Computed values

r2SCAN+rVV10 gives a free-standing (100) film of 8 cation layers cut from tetragonal (P42/nmc) Hf0.5Zr0.5O2 (indexed on a 3.6 × 3.6 × 5.2 Å cell, Hf and Zr in alternate planes, with 1 × (3 O replaced by 2 N) on each face per 37 Å² cell) (remark: not checked against measurements; it may have no barrier to the lower form; only metastable) a cation sublattice layer spacing L7–L8 (L1 at the face with the higher vacuum level E_vac) of 1.389 Å.